Au$_{3}$TaS$_{4}$ (space group P$\bar{4}$3m, No. 215) by r²SCAN → mass density 7.14 g/cc, energy relative to the most stable decomposition products 133 meV/atom, cohesive energy of the solid 4.15 eV atom⁻¹
HfNiSi(101) slab (space group Pnma, No. 62), slab: large by r²SCAN → E$_{ad}$ of H using r²SCAN -0.97 eV